Calculated properties

## Ta(CH<sub>3</sub>)<sub>3</sub>Cl<sub>2</sub>* → Ta(CH<sub>3</sub>)<sub>2</sub>Cl<sub>2</sub>* + CH<sub>3</sub>* on Al<sub>3</sub>Ta(110) with Al termination and a CH<sub>3</sub>CH(CH<sub>2</sub>)CH<sub>3</sub> precoverage of 3.6 per nm², slab area 1.4 × 10⁻¹⁴ cm² per cell
harmonic transition-state theory on RPBE//rev-vdW-DF2 results
remark: may be too fast, as any rise to the separated fragments isn't counted; DFT didn't follow the whole path; the reactant is unbound in this method, so this means little
decadic logarithm of the forward rate coefficient in s⁻¹ at 200 °C: -7.3
decadic logarithm of the forward rate coefficient in s⁻¹ at 300 °C: -4.0
decadic logarithm of the forward rate coefficient in s⁻¹ at 400 °C: -1.6

## amorphous Ga<sub>2</sub>O<sub>3</sub> (a-Ga<sub>2</sub>O<sub>3</sub>), O atom (bonded to 3 Ga; 2.06 Å from the defect) at an O vacancy (charge +2; the missing O was bonded to 3 Ga; nearest metals Ga at 1.6 Å, Ga at 2.5 Å, Ga at 2.7 Å, Ga at 3.2 Å and Ga at 3.3 Å)
LAK on r²SCAN geometries results
remark: such values missed their lab check; a learned potential made the glass
¹⁷O C_Q: 5.52 MHz

## a-In-Zn-O (cation ratio In:Zn = 1:2), Zn atom (bonded to 4 O; 3.53 Å from the defect) at two interstitial H from a split H2 (charge 0; as one H on metal and a hydroxyl; the metals nearest to either H are Zn at 1.6 Å, Zn at 2.4 Å, Zn at 2.4 Å, Zn at 2.5 Å and In at 2.6 Å)
DFT (r2SCAN) results
remark: such values missed their lab check; a learned potential made the glass
C_Q(⁶⁷Zn): -26.5 MHz
quadrupolar asymmetry parameter η<sub>Q</sub>: 0.86

## a-In-Zn-O (cation ratio In:Zn = 2:1), In atom (bonded to 6 O; 2.83 Å from the defect) at an O vacancy holding two H (charge +2; as one H on metal and a hydroxyl; the missing O was bonded to 4 In; nearest metals In at 2.1 Å, In at 2.3 Å, In at 2.3 Å, In at 2.7 Å and Zn at 3.7 Å)
HSE06 on r²SCAN geometries results
remark: such values missed their lab check, which had only other elements; a learned potential made the glass
C_Q (e²qQ/h) of ¹¹⁵In: -219 MHz

## baddeleyite-type hafnia, Sc–Nb complex (ScHf–NbHf), charge state 0
DFT (r2SCAN) results
O Bader charge (one atom, 0.6 Å from the defect center): -1.19 e
O Bader charge (one atom, 2.3 Å from the defect center): -1.26 e
partial charge q from Bader analysis of one O atom 2.4 Å away from the defect center, the lower in signed value of 2 types there: -1.35 e
q<sub>Bader</sub>(O) for one atom 2.4 Å from the defect center (higher of 2 distinct values at this distance): -1.24 e
O Bader charge (one atom, 2.8 Å from the defect center): -1.29 e
⟨q<sub>Bader</sub>⟩ over 2 O atoms at 2.9 Å from the defect centre: -1.31 e

## CH<sub>3</sub>CH<sub>2</sub>OH* dissociation to CH<sub>3</sub>CH<sub>2</sub>O* + H* on CH<sub>2</sub>CHCHCH<sub>2</sub>/Mo(110) with 1.8 CH<sub>2</sub>CHCHCH<sub>2</sub> species/nm², slab area 1.12 × 10⁻¹⁴ cm² per cell
r²SCAN+rVV10//rev-vdW-DF2 results
remark: the same calculation in rev-vdW-DF2 missed its lab check on clean surfaces' barriers; the layer has a lower arrangement that the search missed; any barrier to entering the layer is left out
transition-state energy relative to the gas-phase reactant: -0.70 eV

## the reaction SiH3Cl* → SiH2Cl* + H* on Co/Si-terminated CoSi(100) precovered with 1.9 (EtCp) per nm², 1.56 nm² cell
harmonic transition-state theory on optB88-vdW//rev-vdW-DF2 results
remark: the same calculation in rev-vdW-DF2 missed its lab check on clean surfaces' barriers
log10 k<sub>b</sub> (s⁻¹ per site, unit coverages) at 300 °C: 9.9
base-10 logarithm of the reaction probability per incident gas molecule at 300 °C, if not blocked by the layer: 0.0

## O vacancy near the interface of orthorhombic Hf<sub>0.5</sub>Zr<sub>0.5</sub>O<sub>2</sub>(100) on amorphous Al<sub>2</sub>O<sub>3</sub>, d = 5.1 Å from interface 2 into a-Al<sub>2</sub>O<sub>3</sub>, local coordination 3 × Al
DFT (r2SCAN) results
remark: one site in one model; a lower structure may be missing; the same calculation in HSE06 missed its lab check
CTL (+2/0) relative to the o-Hf<sub>0.5</sub>Zr<sub>0.5</sub>O<sub>2</sub> VBM: 2.45 eV

## CNTi<sub>2</sub> (I4<sub>1</sub>/amd, tetragonal), F bound to the C vacancy, F with 6 NN Ti, one host atom moved: N_N → N_C, incl. E<sub>f</sub> of the vacancy, F relative to F<sub>2</sub>(g), removed C relative to pure C
PBEsol on rescaled r²SCAN geometries results
remark: not checked against measurements
heat of solution without zero-point correction: -2.70 eV
heat of solution with the ZPE correction calculated in r2SCAN: -2.68 eV

## gallium antimonide (F-43m, cubic), under uniaxial tension along [100], all other stress components relaxed
DFT (r2SCAN) results
remark: this method missed its lab check
ideal tensile strength (ITS, first local maximum in true stress): 13.6 GPa
normalised ideal strength σ<sub>id</sub>/E: 0.214

## gas-phase dissociation Nb(tBu)Cl4⁻ → NbCl4⁻ + tBu
ωB97M-V//ωB97X-D3(BJ) results
remark: not checked against measurements
dissociation energy at 0 K: 1.39 eV

## hydrolysis of SiH<sub>2</sub>(GeH<sub>3</sub>)–OH (a cluster mimicking SiGe) at the Si–O bond promoted by H<sub>3</sub>PO<sub>4</sub>(aq), microsolvated by 3 extra waters, 1 mol/L etchant, associative route
PBE0-D3(BJ)/SMD//B3LYP-D4 results
remark: this method missed its lab check
maximum Gibbs energy rise from the reactants or any minimum to a later transition state at 25 °C: 58.6 kJ mol⁻¹
base-10 logarithm of the per-bond Eyring rate in s⁻¹ at 25 °C and an etchant concentration of 1 mol L⁻¹: 2.5

## outward diffusion of N at the Rh(100) surface, the most weakly bound atom of an adsorbed layer of 5.2 N atoms/nm² (3 per cell), with the others left on the surface, from its most stable site 2.15 to 4.3 Å deep to that up to 2.15 Å deep
rev-vdW-DF2 + harmonic transition-state theory results
remark: not checked against measurements
common logarithm of the first-order rate constant (s⁻¹) at 200 °C: 0.1
common logarithm of the first-order rate constant (s⁻¹) at 300 °C: 2.3
common logarithm of the first-order rate constant (s⁻¹) at 400 °C: 3.9

## single Ar atom inserted into amorphous WSi<sub>2</sub>, average over simulation cells
r²SCAN on a learned potential's geometries results
remark: a learned potential made the glass; too high, as those sites weren't relaxed in DFT
median ΔE of the other sites relative to the lowest-energy site: 3.64 eV

## Ga_i near the a-HfO<sub>2</sub>/a-In<sub>3</sub>GaZn<sub>2</sub>O<sub>8</sub> interface, 0.0 Å into the amorphous In3GaZn2O8 from interface 2, bonded to 4 O at charge +3, bonded to 1 Ga + 3 O at charge +1
DFT (r2SCAN) results
remark: one site in one model; one charge is only metastable; includes a wider rearrangement of the stack; not converged with the cell's size; the same calculation in HSE06 missed its lab check
E<sub>t</sub> − E<sub>v</sub> (+3/+2), a-In<sub>3</sub>GaZn<sub>2</sub>O<sub>8</sub>: 3.21 eV
E<sub>t</sub> − E<sub>v</sub> (+3/+1), a-In<sub>3</sub>GaZn<sub>2</sub>O<sub>8</sub>: 2.31 eV

## reaction Ru(dmbd)(CO)<sub>3</sub>(a) → Ru(CO)<sub>3</sub>(a) + dmbd(a) on Ru(0001), dmbd: 2,3-dimethylbutadiene
harmonic transition-state theory on rev-vdW-DF2 results
remark: this method missed its lab check on barriers; a ligand is bound by another atom than usual; the path may rise further; only an estimate, as no saddle converged
log10 k<sub>b</sub> (s⁻¹ per site, unit coverages) at 300 °C: -3.1